{"compound": "intermediate species in In–O bond rupture through attack of H2PO4⁻ on In(OH)2(H2O)-OIn(OH)2(H2O) (a molecular model of In2O3) in aqueous medium", "system": "3 further explicit waters, etchant at 1 mol/L, a path on which the metal first binds the new group; at this point: with the bond whole and a new group other than water on the metal", "method": "ωB97M-V/SMD//B3LYP-D4", "In-O Wiberg bond order (bond to the leaving group)": 0.36, "IAO charge on the central In atom [e]": 1.56, "IAO charge q(O) of the leaving atom [e]": -0.91}
{"compound": "the reaction Cu(hfac)(cod)* → Cu(cyclo[CH2CH2CHCHCH2CHCHCH])(hfac)* + H* on Al-terminated θ-CuAl2(001) precovered with 3.8 C2H5 per nm²", "system": "1.83 nm² cell, cod: 1,5-cyclooctadiene, hfac: hexafluoroacetylacetonate", "method": "RPBE//rev-vdW-DF2", "remark": "the surface itself rearranges; the layer rearranges into a higher form than its reference, and a lower one may exist; it binds differently on the clean surface", "transition-state energy relative to that on the clean surface, both referenced to the gas phase [eV]": 2.43}
{"compound": "Si(100)-(2×1), with one F on each dimer atom", "system": "one impact of a neutral 75 eV Ar atom, incident along the normal, aimed at a point 0.1 Å from the highest atom, which is F, on a line that passes 0.11 Å from F 1.5 Å above the top and 0.60 Å from Si at the top, slab at 0 K, depths below the host's highest atom, negative above it", "method": "r²SCAN molecular dynamics", "remark": "the slab is thin for this impact; one trajectory, not a mean", "projectile depth in the 0.7 fs snapshot [Å]": -4.74, "projectile depth in the 4.1 fs snapshot [Å]": -4.09, "projectile depth in the 7.5 fs snapshot [Å]": -3.44, "projectile depth in the 11.1 fs snapshot [Å]": -2.79, "projectile depth in the 14.5 fs snapshot [Å]": -2.30, "projectile depth in the 16.4 fs snapshot [Å]": -2.11}
{"compound": "reaction Ni(acac)2* → Ni(acac)* + acac* on Ni/Si-terminated NiSi(111) precovered with 3.9 I per nm²", "system": "1.54 nm² cell, acac: acetylacetonate", "method": "harmonic transition-state theory on r²SCAN+rVV10//rev-vdW-DF2", "remark": "the same calculation in rev-vdW-DF2 missed its lab check on clean surfaces' barriers; no saddle, and the path may rise further; may be too fast, as any rise to the separated fragments isn't counted; DFT didn't follow the whole path", "lg(k_fwd/s⁻¹) at 200 °C": 9.3, "lg(k_fwd/s⁻¹) at 300 °C": 10.0, "lg(k_fwd/s⁻¹) at 400 °C": 10.4, "log10 of the reactive sticking coefficient at 300 °C, neglecting site blocking by the layer": 0.0}
{"compound": "Mo2C", "space_group": "Pbcn", "system": "Pd_i migration, setting with a shortest and b longest", "method": "DFT-r2SCAN", "Bader charge on Pd in the most stable configuration [e]": -0.59, "magnetic moment of Pd in the lowest-energy state [μB]": 0, "relaxation volume Ω_rel of the lowest-energy state [Å^3]": 17.3, "minimum Pd-Mo distance in the ground state [Å]": 2.32, "minimum Pd-C distance in the ground state [Å]": 2.33}
{"compound": "AlN", "system": "complex of Hf replacing Al and a H interstitial defect (Hf_Al–H_i), charge +1, spin 1/2, about Cs symmetry, nucleus: Hf with 5 N at 2.03 to 2.92 Å and 1 H at 2.08 Å, part of the defect, 2.08 Å from the atom with the most spin", "method": "DD-PBE0 on HSE06 geometries", "remark": "this charge is never the stable one; the isotropic part lacks core polarization", "¹⁷⁷Hf isotropic hyperfine parameter a_iso [MHz]": -22.0, "¹⁷⁷Hf anisotropic hyperfine parameter b (A∥ = a + 2b) [MHz]": 11.6}
{"compound": "free-standing (001) slab of polar orthorhombic (Pca21) ZrO2 with 2 cation layers", "system": "polar c axis, coverage of 2 H2O per 27 Å² on each face", "method": "LDA on r²SCAN+rVV10 geometries", "remark": "the same calculation in r2SCAN+rVV10 missed its lab check; includes the effect of the field from its faces' net charge; it may have no barrier to the lower form; rough, as the bare film leaves this phase; only metastable", "average adsorption energy E_ads per H2O molecule, referenced to the clean slab (negative if favourable) [eV]": -1.688}
{"compound": "O-deficient site (V_O) with added S close to the a-La2O3/a-SiO2 interface", "system": "distance from interface 1 into the amorphous La2O3: 0.5 Å", "method": "HISS", "remark": "one site in one model; shallow levels aren't counted; includes a wider rearrangement of the stack; its depth differs with its charge", "lowest-formation-energy charge state with the Fermi level at the valence band edge of amorphous La2O3 [e]": 2, "stable charge state at the CBM of amorphous La2O3 [e]": -2}
{"compound": "orthorhombic Hf0.5Zr0.5O2 slab between the (111) surfaces of two TiN electrodes, with a further 5.6 O atoms per square nanometre", "system": "Ti atom (bonded to 3 N at 2.00 to 2.18 Å, 3 O at 2.17 to 2.66 Å and 1 F at 2.41 Å; bonded to the added F; in the electrode's outer plane that the polarization points towards) at interstitial F (1.6 Å into the electrode from the electrode's outer plane that the polarization points towards) in a stack", "method": "LAK ΔSCF on r²SCAN geometries", "remark": "atoms' shifts narrowly missed their lab check; one small model of the interface; the oxide has a head-to-head domain wall; includes a wider rearrangement of the stack; atoms move off their sites; the defect has rebonded away from its first site", "Ti 2p3/2 BE (vs. E_F, calibrated to one measured line) [eV]": 454.85, "Ti 2p binding energy shift with respect to the average peak position within the electrode without the defect [eV]": -0.17}
{"compound": "polar orthorhombic (Pca21) HfO2 with Lu on 6.25% of the cation sites and compensating vacancies on 1.56% of the O sites", "system": "(111) film at 0% biaxial strain, one quasi-random Hf30Lu2O63 cell, lowest unconstrained path found for polarization reversal in 32 formula units", "method": "DFT-r2SCAN", "remark": "not checked against measurements", "polarization switching barrier [meV per formula unit]": 46.4}
{"compound": "α-cristobalite SiO2(101) with a single-silanol density of 4.9 nm⁻²", "system": "band of the O-H stretch of weakly hydrogen-bonded OH bonded to Si (the lower in wavenumber of 2 such; one mode per cell) at the reacting site before the step Ga-O-H* + HfCl4 → Ga-O-HfCl3* + HCl (earlier: GaMe3 binds at O-H and loses Me as CH4, then H2O replaces the grafted group's Me with OH, releasing CH4 (twice)), 1.6 nm² surface cell", "method": "DFT-PBEsol", "remark": "such values missed their lab check in r2SCAN+rVV10; another conformer than in r2SCAN+rVV10", "harmonic normal-mode frequency [cm⁻¹]": 3496}
{"compound": "pristine W(110) slab", "system": "band of the wag of CH2 bonded to C and Ru (2 modes per cell) at the reacting site after the step Ru(dmbd)(CO)3 → Ru(dmbd)(CO)2* + CO* (dmbd = 2,3-dimethylbutadiene), 1.1 nm² surface cell", "method": "rev-vdW-DF2", "remark": "such values missed their lab check in r2SCAN+rVV10; the product may have lower forms", "intensity-weighted average harmonic wavenumber [cm⁻¹]": 904}
{"compound": "dissociation of adsorbed Al(N(CH3)2)Cl into adsorbed AlCl and N(CH3)2 on Al-terminated Ni2Al3(10-11)", "method": "harmonic transition-state theory on RPBE//rev-vdW-DF2", "lg(k_fwd/s⁻¹) at 200 °C": 5.2, "lg(k_fwd/s⁻¹) at 300 °C": 6.6, "lg(k_fwd/s⁻¹) at 400 °C": 7.5, "base-10 logarithm of the per-site reverse rate constant in s⁻¹ at 300 °C and unit coverages": 2.3}
{"compound": "the reaction AlH(CH3)2* → Al(CH3)2* + H* on Al/Ni-terminated NiAl(110) precovered with 22.4 Ni per nm²", "system": "0.94 nm² cell", "method": "harmonic transition-state theory on r²SCAN+rVV10//rev-vdW-DF2", "remark": "the same calculation in rev-vdW-DF2 missed its lab check on clean surfaces' barriers; may include the slab's own magnetism", "log10 of the fraction of gas-phase collisions with the surface that lead to reaction at 300 °C": 0.0}
{"compound": "hydrogen loss from adsorbed HCHO (HCHO* → HCO* + H*) on the Rh(111) slab carrying 1.9 preadsorbed C5H4Me groups per nm²", "system": "supercell area of 1.57 nm²", "method": "harmonic transition-state theory on rev-vdW-DF2", "remark": "this method missed its lab check on clean surfaces' barriers", "lg(k_fwd/s⁻¹) at 200 °C": 13.0, "lg(k_fwd/s⁻¹) at 300 °C": 13.1, "lg(k_fwd/s⁻¹) at 400 °C": 13.1, "base-10 logarithm of the per-site reverse rate constant in s⁻¹ at 300 °C and unit coverages": 6.7}
{"compound": "Zn/Mo co-doped zinc-blende GaN (25% Zn and 8.33% Mo, as fractions of cation sites)", "system": "cell and ions relaxed to zero stress, single Ga32Zn12Mo4N48 SQS cell", "method": "r²SCAN+rVV10", "cell volume per cation [Å^3]": 23.31}
{"compound": "amorphous Ga-Zn-O with Ga:Zn = 5:1", "system": "O atom (bonded to 3 Ga at 1.89 to 1.96 Å) (the higher in coupling of 2 such), undefected host, quenched structure no. 4", "method": "LAK on r²SCAN geometries", "remark": "such values missed their lab check; a learned potential made the glass", "¹⁷O NMR quadrupolar coupling parameter C_Q [MHz]": 5.15}
{"compound": "4H-SiC", "system": "Ga replacing C (Ga_C), 4H, 1×10²⁰ cm⁻³ neutral defects on hexagonal carbon sites, each with 1 unpaired electron, isotropic average", "method": "r²SCAN + T-matrix and Boltzmann transport", "remark": "this method missed its lab check; leaves out scattering by the defect's spin or reorientation; rough, as its electronic state depends on the k-points", "reduction in lattice thermal conductivity at 300 K [%]": 70, "increase in thermal resistivity at 300 K [m K/kW]": 5.4}
{"compound": "CoCl2(10-14)", "system": "ligand transfer Cl* + H(Me2amd) → Me2amd* + HCl (Me2amd = N,N'-dimethylacetamidinate), which hands Me2amd to a top Co atom (originally bonded to 5 Cl), 1.49 nm² cell", "method": "HSE06-D3(BJ)//r²SCAN+rVV10", "remark": "r2SCAN+rVV10 missed its lab check on barriers; a lower path may exist; the saddle may be that of another motion", "ΔE‡ relative to the adsorbed state [eV]": 1.82, "transition-state energy relative to the separated reactants [eV]": 0.40, "energy barrier of the back reaction from the adsorbed products [eV]": 0.00}
{"compound": "tetragonal GeO2", "system": "complex of N replacing O and a vacancy on the O sublattice (N_O–V_O), C1 geometry, q = -1", "method": "PBEsol at r²SCAN's lattice", "average distance between the defect N atom and 3 neighboring Ge atoms [Å]": 1.830}
{"compound": "ZrN", "space_group": "Fm-3m", "system": "molybdenum atoms randomly occupying zirconium lattice sites, concentration 6% on the zirconium sublattice, 2.9 per 100 sites overall, frozen ions, orientationally averaged", "method": "r²SCAN + Kubo-Greenwood on PBEsol geometries", "residual resistivity ρ_0 [μΩ-cm]": 27.2, "concentration-normalised residual resistivity of the defects [μΩ cm per % of sites]": 9.4}
{"compound": "the reaction HCOOH* → CHOH* + O* on Ru(10-15) precovered with 0.6 cymene per nm²", "system": "1.69 nm² cell, cymene: p-cymene", "method": "r²SCAN+rVV10//rev-vdW-DF2", "remark": "the same calculation in rev-vdW-DF2 missed its lab check on clean surfaces' barriers; the barrier may be far too high, as the path may not begin at the reactant's lowest pose; the search may have missed a lower arrangement of the layer; the clean surface was searched harder than the layer; the clean surface's value is doubtful; the clean surface's cell may differ in width", "transition-state energy relative to that on the clean surface, both referenced to the gas phase [eV]": 0.09}
{"compound": "the reaction SiH3N(CH3)2* → SiH2N(CH3)2* + H* on Si-terminated CoSi2(111) precovered with 1.8 PF3 per nm²", "system": "1.12 nm² cell", "method": "r²SCAN+rVV10//rev-vdW-DF2", "remark": "the same calculation in rev-vdW-DF2 missed its lab check on clean surfaces' barriers; the clean surface was searched harder than the layer; the clean surface's value is doubtful", "transition-state energy relative to that on the clean surface, both referenced to the gas phase [eV]": 0.25}
{"compound": "(001)-oriented monoclinic HfO2 on amorphous SiO2", "system": "Hf atom (bonded to 6 O at 2.06 to 2.23 Å; 1.9 Å from the defect's centre; 1.5 Å into the monoclinic HfO2 from the interface) at an O vacancy (charge +1; spin moment 1 μB; 0.7 Å into the monoclinic HfO2 from the interface) in a stack", "method": "HSE06 ΔSCF", "remark": "atoms' shifts narrowly missed their lab check; one small model of the interface; the mean of any spin-split line; includes a move of the unpaired electrons, which photoemission may not show; the frozen core made Hf's shifts 21% too large in test molecules", "Hf 4f BE shift vs. the mean BE inside defect-free m-HfO2 [eV]": 0.27}
{"compound": "product complex of the gas-phase silylation Ru(Me-amd)2(CO)2 + SiH2Cl2 → Ru(Me-amd)(SiHCl2)(CO)2 + HMe-amd", "system": "singlet; HMe-amd: N,N'-dimethylacetamidine, Me-amd: N,N'-dimethylacetamidinate", "method": "ωB97X-D3(BJ)", "Ru–N distance (bond broken in the reaction) [Å]": 2.16, "Ru-N MBO (bond broken on reaction)": 0.40, "H–Si distance (bond broken in the reaction) [Å]": 2.91, "H-Si MBO (bond broken on reaction)": 0.00, "ruthenium–silicon distance for the bond that the reaction forms [Å]": 2.33, "Mayer bond order for the ruthenium–silicon bond established in the course of the reaction": 0.96}
{"compound": "HfO2", "space_group": "Pca21", "system": "complex of Si replacing Hf and Ta replacing Hf (Si_Hf–Ta_Hf), charge -1, C1 symmetry, atom: the defect's Si, with 3 O as neighbours", "method": "DFT-r2SCAN", "on-site force constant along the stiffest axis (all other atoms fixed) [eV/Å²]": 20.2, "on-site force constant along the intermediate principal axis (all other atoms fixed) [eV/Å²]": 16.0, "smallest eigenvalue of the on-site force-constant matrix with all other atoms held fixed [eV/Å²]": 13.4}
{"compound": "H-terminated Ge(110) (one H per surface Ge atom)", "system": "etch step (*Ge)(*GeH)GeF2 + HF(g) → (*GeH)GeF3 + *GeH (HF breaking the Ge-Ge back bond; once the site has reacted with 1 HF), cell area 1.36 nm²", "method": "HSE06-D3(BJ)//r²SCAN+rVV10 with a ωB97M-V cluster correction", "remark": "r2SCAN+rVV10 missed its lab check on barriers; a higher saddle may lie on the way", "intrinsic activation barrier (referenced to the adsorbed reactants) [eV]": 1.81, "transition-state energy relative to the separated reactants [eV]": 1.48, "ΔE‡_rev [eV]": 2.05}
{"compound": "Al(CH3)3* on Mo(110) with C5H5 preadsorbed at 2.3 nm⁻²", "system": "supercell area of 1.75 nm²", "method": "rev-vdW-DF2", "remark": "this method missed its lab check on clean surfaces; an adsorbed state may be short-lived; it may split as it lands", "E_ads (negative if bound) [eV]": -1.64}
{"compound": "substitutional Cl at the O site in a-InGaZnO with In:Ga:Zn = 5:1:6", "system": "O site originally coordinated by three Zn (1.94, 1.97, 2.03 Å) and one In (2.10 Å), E_F at the CBM, referenced to ½Cl2 and ½O2", "method": "DD-PBE0", "remark": "a learned potential made the glass; not checked against measurements; one site in one model; includes a lasting rearrangement of the glass", "defect formation energy, q = +1 [eV]": 1.50}
{"compound": "a-InGaZnO (In:Ga:Zn = 1:1:2)", "system": "hydroxyl's O at an O vacancy holding two H (charge +2)", "method": "LAK on r²SCAN geometries", "remark": "such values missed their lab check; a learned potential made the glass; some sites include a lasting rearrangement of the glass", "average magnitude of C_Q = e²qQ/h for ¹⁷O across 8 sites [MHz]": 5.74, "smallest absolute ¹⁷O quadrupole coupling constant C_Q among 8 sites [MHz]": 4.22, "¹⁷O NMR quadrupolar coupling magnitude abs(C_Q), highest of 8 sites [MHz]": 7.05, "spread (1 s.d.) in the absolute value of the nuclear quadrupole coupling constant C_Q of ¹⁷O among 8 sites [MHz]": 1.04}
{"compound": "c-BN", "system": "complex of O replacing N and S replacing N (O_N–S_N), charge 0, Cs symmetry, atom: the defect's O, with 3 B as neighbours", "method": "DFT-r2SCAN", "on-site force constant along the stiffest axis (all other atoms fixed) [eV/Å²]": 38.3, "on-site force constant along the intermediate principal axis (all other atoms fixed) [eV/Å²]": 33.2, "smallest eigenvalue of the on-site force-constant matrix with all other atoms held fixed [eV/Å²]": 14.7}
{"compound": "Si vacancy near the Al2O3/Si(001) interface", "system": "1.8 Å into the Si from interface 2, the lower (001) face of Si against Al2O3, at a site bonded to 4 Si", "method": "TASK", "remark": "one site in one model; the defect moves or rebonds away from this site; includes a wider rearrangement of the stack; not converged with the cell's size; the same calculation in HSE06 missed its lab check", "spacing of the (q/q−1) and (q+1/q) charge transition levels, U_eff = ε(q/q−1) − ε(q+1/q), at q = +1 [eV]": -1.79}